Computed values

Task: estimate the GGA-PBEsol result for FeBi2LaO6 (space group No. 146) (remark: doubtful).
Answer: direction-averaged hole mass m_h (harmonic mean) 2.034 m0

Task: estimate the HSE result for cubic perovskite TiSnO3 (cell parameters taken from PbTiO3).
Answer: computed minimum direct band gap 2.086 eV

Task: estimate the MACE-MPA-0 (machine-learned potential) result for C15 Mn2Zr.
Answer: average volume per atom 14.7 Å³ per atom

Q: What does rev-vdW-DF2 give for WSe3 (tungsten triselenide) (space group No. 129) (remark: without LO-TO splitting)?
A: The highest Γ-point phonon frequency is 328 cm-1.

Q: What does GGA-PBEsol give for Ni3Cu3Sn2 (space group Pmm2)?
A: The average volume per atom is 13.0 Å³ per atom.

Task: estimate the GGA-PBEsol result for VTi2CN2 (space group No. 5) (C2 atomic arrangement).
Answer: ΔE_f -1.43 eV per atom

Task: estimate the PET-OMAD-S (machine-learned potential) result for Mg3P2 (space group P-3m1).
Answer: frequency of the lowest Γ-point optical mode (negative values denote imaginary frequencies) 155.5 cm-1

Task: estimate the GGA-PBE result for Re3B (space group No. 63) (+3% strain along [010], no Poisson relaxation).
Answer: DOS near E_F (about ±0.2 eV) 0.565 states/eV per atom, E_strain 18.79 meV atom⁻¹ and σ (uniaxial, tension positive) 15.50 GPa

Task: estimate the MACE-MPA-0 (machine-learned potential) result for ordered MgSn0.5Ge0.5O3 (space group No. 8) (+1.6% biaxial (100) strain at constant perpendicular cell length).
Answer: E_strain 5.178 meV atom⁻¹ and mean in-plane stress σ_∥ (positive = tensile) 4.079 GPa

Task: estimate the PET-OMat-S (machine-learned potential) result for Ga5AlP4As2 (space group P3m1) (-0.8% uniaxial strain along [11-20]).
Answer: average volume per atom 22.1 Å³ per atom

Q: What does r²SCAN give for In6Sb5N (space group No. 157) ((0001) plane strained biaxially by -3.6%)?
A: The DOS near E_F (about ±0.4 eV) is 0.094 states/eV per atom, the E_strain is 30.14 meV atom⁻¹ and the mean in-plane stress σ_∥ (positive = tensile) is -4.495 GPa.

Q: What does rev-vdW-DF2 give for Cr4OS3I4 (space group Pmm2)?
A: The average volume per atom is 24.1 Å³ per atom.